DFT results

Crystal	System	Method	Remark	Result
vacuum-separated HfO2 (110) slab containing 6 cation planes and constructed from the tetragonal structure (space group P42/nmc)	indexed with a = 3.6 Å, b = 3.6 Å, c = 5.2 Å, 2 × (O → NH) per 26 Å² on each surface	r2SCAN+rVV10	not checked against measurements; it may have no barrier to the lower form; only metastable	mean cation–anion bond length in cation layer 1 (numbered from the surface, average of the two faces) 2.121 angstrom; mean cation–anion bond length in cation layer 2 (numbered from the surface, average of the two faces) 2.149 angstrom; mean cation–anion bond length in cation layer 3 (numbered from the surface, average of the two faces) 2.143 angstrom
freestanding Hf0.5Zr0.5O2 membrane with (010) faces and 6 cation layers, derived from the polar oIII polymorph (Pca2_1)	polar axis c, Hf and Zr in alternate planes, with 1 × (3 O replaced by 2 N) on each face per 27 Å² cell	r2SCAN+rVV10	not checked against measurements	layer-averaged bond length for cation layer 1 (layer 1 at the face with the higher vacuum level) 2.077 angstrom; layer-averaged bond length for cation layer 2 (layer 1 at the face with the higher vacuum level) 2.122 angstrom; layer-averaged bond length for cation layer 3 (layer 1 at the face with the higher vacuum level) 2.141 angstrom; layer-averaged bond length for cation layer 4 (layer 1 at the face with the higher vacuum level) 2.141 angstrom; layer-averaged bond length for cation layer 5 (layer 1 at the face with the higher vacuum level) 2.156 angstrom; layer-averaged bond length for cation layer 6 (layer 1 at the face with the higher vacuum level) 2.043 angstrom
free-standing ZrO2 slab (parent phase: monoclinic P21/c, orientation: (110), cation layers: 8)	double-sided HCl adsorption, 3 per side per 39 Å² cell	r2SCAN+rVV10	not checked against measurements	mean cation–anion bond length in cation layer 1 (numbered from the surface, average of the two faces) 2.220 angstrom; mean cation–anion bond length in cation layer 2 (numbered from the surface, average of the two faces) 2.167 angstrom; mean cation–anion bond length in cation layer 3 (numbered from the surface, average of the two faces) 2.146 angstrom; mean cation–anion bond length in cation layer 4 (numbered from the surface, average of the two faces) 2.145 angstrom